Computed values

When Se for Si in plane 3 (site 2, with 1 Ge and 3 Si as neighbours) at a contact of amorphous Ti0.50(Si,Ge)0.50 on Si0.5Ge0.5, sample 13 is calculated with HSE06+SOC, the dopant segregation energy referenced to the bulk is -1.78 eV and the ΔΦBn is -0.640 eV.
When the GeH₂ + H₃Si–SiH₃ insertion reaction is calculated with CCSD(T) (PySCF, basis: cc-pV(T+d)Z), the insertion activation energy ΔE‡ is 19.55 kJ/mol.
We ran the mean of r2SCAN and BEEF-vdW on oxygen on a monolayer of Mo on Rh(111) (remark: a layer is far from its own lattice) and found that its O adsorption energy at 1/4 ML coverage is -4.10 eV, its O adsorption energy (θ = 1/4 → 1/2 ML) is -4.07 eV and its energy change on swapping the surface and subsurface layers under oxygen is 0.58 eV per atom.
When H₂(H₃C)Si–OCH₃ is calculated with r2SCAN-D4 (Psi4), the F-atom reaction energy is -1.914 eV.
When As for Si in plane 2 (site 1, with 4 Si as neighbours) at a contact of amorphous Ti0.50Si0.50 on Si, sample 1 is calculated with DFT-r2SCAN, the added volume ΔV from the dopant is 3.67 Å³, the residual energy after dopant removal is 0.00071 eV and the size of the volume change retained after the dopant is taken out is 0.15 Å³.
When a (202̄1) GB in Ru with P occupying interstitial site 1 and O substituting for Ru at the expanded site is calculated with r2SCAN (our DFT code, on a learned potential's structure, mesh ang: 32), the segregation energy per point defect is -1.43 eV and the grain-boundary energy γGB is -0.88 J/m2.
We ran r2SCAN (VASP, on a learned potential's structure, mesh: 3) on Si migration along Al–Si³⁺–O (Al substituting for Si⁰) at the Si(110)/SiO₂ interface (model E, entry 54, Si–Si distance 2.30 Å, Si–O–Si angle 146°) and found that its energy barrier for the hop is 3.57 eV.
When Ge migration along O-Si⁴⁺-O in a-SiO₂ under -10.0% strain (model A, around site 9, Si-O-Si angles 123° and 127°) is calculated with DFT-HSE06, the E_f (relative to the atom in c-Si) is 4.55 eV.
We ran r2SCAN (VASP, on a learned potential's structure) on S hopping along Si³⁺-O-Si⁴⁺ at a Si(110)/SiO2 interface, model B (across 26: Si-O-Si 138°) and found that its energy barrier for the hop is 0.22 eV.
When an amorphous Ti₀.₅₀Ge₀.₅₀ contact on Ge (sample 2) with B at void site 1 of the film, next to 3 Ti and 5 Ge atoms is calculated with a tunnelling model on HSE06+SOC, the log10 of the specific contact resistivity in Ω·cm² is -9.06.
We ran DFT-r2SCAN on a Σ17(530) molybdenum grain boundary with oxygen segregated to interstitial site 2 and found that its segregation energy per point defect is -2.39 eV, its grain-boundary energy γGB is 0.75 J/m2, its GB expansion eGB is 0.466 Å and its resistance-area product is 1.071 fΩ m².
We ran r2SCAN (VASP, on a learned potential's structure, cutoff ev: 450, mesh ang: 32) on a Σ19(331) boundary in copper with carbon occupying interstitial position 1 and found that its segregation energy per point defect is -0.59 eV.
We ran DFT-r2SCAN on a Σ17(410) copper grain boundary with sulfur segregated to interstitial site 1 and found that its segregation energy per point defect is -0.748 eV, its grain-boundary energy γGB is 0.525 J/m2, its GB expansion eGB is 0.868 Å and its resistance-area product is 0.704 fΩ m².
We ran r2SCAN (VASP) on atomic oxygen on the Mo(110) surface following a 1 L O₂ exposure at 450 K and found that its Ead of the most recently adsorbed O atoms is -4.44 eV and its mean Ead of atomic oxygen is -4.32 eV.
We ran r2SCAN (VASP) on oxygen on the Pt(111)-supported Pd monolayer following 1000 L O₂ exposure at 250 K and found that its Ead of the most recently adsorbed O atoms is -1.45 eV and its mean Ead of atomic oxygen is -1.45 eV.
When the Ir Σ5(310) grain boundary with S at interstitial site 1 is calculated with DFT-r2SCAN, the segregation energy per point defect is -1.81 eV, the grain-boundary energy γGB is 0.45 J/m2 and the GB expansion eGB is 0.881 Å.